Computed values

theta-Al2O3 (C2/m), Pb on the Al site (4-fold site), 1 out of 16
functional: r²SCAN+rVV10
remark: doubtful: the cell isn't fully relaxed
total spin magnetic moment of the cell: 1 μB
maximum site-projected spin moment: 0.185 μB

hexagonal Mg15Mn (P-6m2), neutral Mg vacancy (site 5 of 5), 48-atom simulation cell
functional: BLYP
remark: doubtful
total spin magnetic moment of the cell: 11.05 μB